First-principles data

Calculations on iron substituting for aluminum in sapphire (aluminium oxide) (charge 0, spin 5/2, about C3 symmetry, nucleus: O with 3 Al at 1.84 to 1.97 Å and 1 Fe at 1.92 Å, 1.92 Å from the atom with the most spin, mean of 3 alike) with HSE06 yield a principal ¹⁷O hyperfine value (smallest in size) of -8.51 MHz, a principal ¹⁷O hyperfine value (middle in size) of -9.59 MHz, a principal ¹⁷O hyperfine value (largest in size) of -16.9 MHz and a core-polarization part of the isotropic ¹⁷O hyperfine coupling of 3.44 MHz. Calculations on C on Si's site next to Ga on Si's site in alpha-quartz SiO2 (P3221) (charge 0, spin 1/2, about C1 symmetry, nucleus: O with 1 Si at 1.66 Å, with the most spin) with HSE06 yield a principal ¹⁷O hyperfine value (smallest in size) of 96.5 MHz, a principal ¹⁷O hyperfine value (middle in size) of 98.2 MHz, a principal ¹⁷O hyperfine value (largest in size) of -308 MHz and a core-polarization part of the isotropic ¹⁷O hyperfine coupling of 113 MHz. With HSE06, we obtain for an oxygen-site vacancy in monoclinic hafnium dioxide (P21/c) (charge -1, spin 1/2, on the O site with 4 Hf at a mean 2.20 Å, about C1 symmetry, nucleus: O with 3 Hf at 2.02 to 2.10 Å, 2.08 Å from the atom with the most spin) a principal ¹⁷O hyperfine value (smallest in size) of -0.49 MHz, a principal ¹⁷O hyperfine value (middle in size) of -0.74 MHz, a principal ¹⁷O hyperfine value (largest in size) of -9.72 MHz and a core-polarization part of the isotropic ¹⁷O hyperfine coupling of 1.92 MHz. With HSE06, we obtain for a pair made of a zinc self-interstitial and nitrogen substituting for oxygen in B4 zinc(II) oxide (charge +2, spin 1/2, about C1 symmetry, nucleus: O with 4 Zn at 1.94 to 1.99 Å, 3.18 Å from the atom with the most spin) a principal ¹⁷O hyperfine value (smallest in size) of -2.09 MHz, a principal ¹⁷O hyperfine value (middle in size) of -2.23 MHz, a principal ¹⁷O hyperfine value (largest in size) of -26.4 MHz and a core-polarization part of the isotropic ¹⁷O hyperfine coupling of 6.93 MHz. With HSE06, we obtain for copper substituting for zirconium in monoclinic zirconium oxide (charge +2, spin 3/2, about C1 symmetry, nucleus: O with 3 Zr at 2.08 to 2.16 Å, 6.09 Å from the atom with the most spin) (remark: a lower, rearranged state exists; the ground state is unsure) a principal ¹⁷O hyperfine value (smallest in size) of -0.11 MHz, a principal ¹⁷O hyperfine value (middle in size) of -0.24 MHz, a principal ¹⁷O hyperfine value (largest in size) of -8.61 MHz and a core-polarization part of the isotropic ¹⁷O hyperfine coupling of 2.37 MHz. Calculations on a gallium-site vacancy in monoclinic indium gallium zinc oxide (InGaZnO4) (P2/m) (Ga and Zn ordered in rows, charge -2, spin 1/2, about Cs symmetry, nucleus: O with 2 Ga at 1.91 Å and 1 Zn at 1.99 Å, 2.59 Å from the atom with the most spin, mean of 2 alike) with HSE06 (remark: this charge is never the stable one; a lower, rearranged state exists; the state is in doubt) yield a principal ¹⁷O hyperfine value (smallest in size) of -0.06 MHz, a principal ¹⁷O hyperfine value (middle in size) of -0.39 MHz, a principal ¹⁷O hyperfine value (largest in size) of -21.1 MHz and a core-polarization part of the isotropic ¹⁷O hyperfine coupling of 5.37 MHz.